When RuWN (P4/nmm) (+1.2% axial strain in the [100] direction) is calculated with DFT-r2SCAN, the lattice parameter c is 8.662 angstrom, the mass per unit volume is 14.32 g/cm3, the mean nearest-neighbour distance is 2.307 angstrom, the shortest N–X distance (X in the first shell) is 2.122 angstrom, the distance from nitrogen to the furthest atom in its first coordination sphere is 2.219 angstrom and the average lateral strain is -0.360 %.
When tetragonal sodium niobate (P4/mbm) (+1% isotropic strain within the (100) plane) is calculated with DFT-PBEsol, the lattice parameter c is 3.993 angstrom, the mass per unit volume is 4.527 g/cm3, the mean nearest-neighbour distance is 2.091 angstrom, the shortest Nb–X distance (X in the first shell) is 1.976 angstrom, the distance from niobium to the furthest atom in its first coordination sphere is 1.996 angstrom and the ε_zz (z normal to the (100) plane) is -0.609 %. Experiment gives unstrained NaNbO3 (lueshite, Pbcm) a density of 4.44 g/cm³. Experiment gives unstrained NaNbO3 (phase II, tetragonal, P4/mbm) a = 5.564, c = 3.943 Å (873 K).
When AlBN₂ (P6̄m2) is calculated with r²SCAN+rVV10 (remark: doubtful: two programs disagree under rev-vdW-DF2), the lattice parameter c is 6.902 angstrom.
We ran DFT-PBE on MgMn5S3Se3 (P3m1) (+1.5% biaxial strain in the (10-10) plane) and found that its lattice parameter c is 20.23 angstrom, its mass per unit volume is 3.551 g/cm3, its mean nearest-neighbour distance is 2.489 angstrom, its shortest Mn–X distance (X in the first shell) is 2.424 angstrom, its distance from manganese to the furthest atom in its first coordination sphere is 2.598 angstrom and its ε_zz (z normal to the (101̄0) plane) is -1.726 %.